Simulation summary

## Li₃Zr₆N₂ (P-3m1), no spin
r2SCAN meta-GGA results
formation energy: -0.5 eV per atom